Simulation summary

| Compound | Space group | Functional | Bulk modulus K [GPa] |
|---|---|---|---|
| orthorhombic ScTi₂N₂ | #71 | PBEsol | 182 |
| orthorhombic BaSrHgP₂ | #36 | PBEsol | 47 |